DFT results

Within r2SCAN+rVV10, the (112̄0) surface plane of Mo₂Ru₃Ni (P3m1) (6.8-Å-thick slab) is found to have a surface formation energy of 3.22 J m-2. Within DFT-HSE06, the (111) surface plane of Ni₆Zn₂C (Fm3̄m) (8.3-Å-thick slab) (remark: doubtful: it includes the strain energy of another functional's geometry) is found to have a surface formation energy of 2.06 J m-2. The (10-10) surface of Zr3PtCu2Al3 (P-62m) (17.0 Å film) was studied in DFT-PBEsol, where its surface formation energy equals 2.29 J m-2. Within DFT-PBEsol, the (101̄0) surface plane of La₆GaSn₂ (P6̄2m) (14.1-Å-thick slab) is found to have a surface formation energy of 0.99 J m-2. The (112̄0) surface plane of ScHfN₂ (R3̄m) (6.3-Å-thick slab) was studied in r2SCAN+SOC (remark: doubtful: it includes the strain energy of another functional's geometry), where its surface formation energy equals 3.11 J m-2. The (110) surface of Ir5Rh (Amm2) (3.5 Å film) was studied in PET-OMat-S (machine-learned potential), where its surface formation energy equals 2.55 J m-2. Within DFT-HSE06, the (100) surface plane of YMn₂B₂ (I4/mmm) (3.4-Å-thick slab) (remark: doubtful: it includes the strain energy of another functional's geometry) is found to have a surface formation energy of 1.33 J m-2. Within r2SCAN+D3(BJ)+SOC, the (100) surface plane of HfIrGe (Pnma) (12.9-Å-thick slab) (remark: doubtful: it includes the strain energy of another functional's geometry) is found to have a surface formation energy of 2.37 J m-2. Within EAM (force field), the (100) surface of Co3PtNi2 (C2/m) (11.4 Å film) is found to have a surface formation energy of 2.30 J m-2. The (001) surface plane of CrSi₂ (Fddd) (10.5-Å-thick slab) was studied in PET-OMat-S (machine-learned potential), where its surface formation energy equals 1.55 J m-2. Within GAM, the (100) surface plane of LaCuIn₃ (I4mm) (6.8-Å-thick slab) (remark: doubtful: it includes the strain energy of another functional's geometry) is found to have a surface formation energy of 0.72 J m-2. Within SevenNet-l3i5 (machine-learned potential), the (010) surface plane of W₂GeSi₃ (Immm) (4.0-Å-thick slab) is found to have a surface formation energy of 0.98 J m-2. The (110) surface of BaCaZn (P4/mmm) (8.2 Å film) was studied in PET-OMAD-S (machine-learned potential), where its surface formation energy equals 0.36 J m-2. Within DFT-HSE06, the (112̄0) surface plane of FeCo₂Ni (R3m) (6.2-Å-thick slab) (remark: doubtful: it includes the strain energy of another functional's geometry) is found to have a surface formation energy of 1.82 J m-2. Within rev-vdW-DF2, the (100) surface plane of CaAg₃In (I4mm) (8.2-Å-thick slab) (remark: doubtful: it includes the strain energy of another functional's geometry) is found to have a surface formation energy of 0.82 J m-2. The (100) surface plane of InGa₄P₅ (I4̄m2) (3.9-Å-thick slab) was studied in PET-OMat-S (machine-learned potential), where its surface formation energy equals 0.55 J m-2. The (112̄0) surface plane of Mn₂SnF₆ (P3̄1m) (5.5-Å-thick slab) was studied in PET-OMat-S (machine-learned potential), where its surface formation energy equals 0.31 J m-2. The (001) surface plane of Ti₂Nb₃N₅ (C2/m) (9.7-Å-thick slab) was studied in DFT-PBEsol, where its surface formation energy equals 2.05 J m-2. Within DFT-r2SCAN, the (100) surface plane of La₂Ni₂Zn (Immm) (6.5-Å-thick slab) is found to have a surface formation energy of 1.01 J m-2. Within DFT (LDA), the (010) surface plane of Pd₅Sn (Cmmm) (11.4-Å-thick slab) (remark: doubtful: it includes the strain energy of another functional's geometry) is found to have a surface formation energy of 2.03 J m-2. Within MACE-MPA-0 (machine-learned potential), the (110) surface plane of ScNi₂Zn (P4/mmm) (11.0-Å-thick slab) is found to have a surface formation energy of 1.20 J m-2. The (101) surface plane of Ruddlesden-Popper Sr₃Fe₂O₆ (7.5-Å-thick slab) was studied in rigid-ion Morse (force field) (remark: not the ground state), where its surface formation energy equals 1.13 J m-2. The (100) surface plane of V₈Ni (I4/mmm) (17.4-Å-thick slab) was studied in DFT (LDA) (remark: doubtful: it includes the strain energy of another functional's geometry), where its surface formation energy equals 3.60 J m-2. The (0001) surface plane of CaMg₃ (P6₃/mmc) (10.6-Å-thick slab) was studied in DFT (LDA) (remark: doubtful: it includes the strain energy of another functional's geometry), where its surface formation energy equals 0.69 J m-2.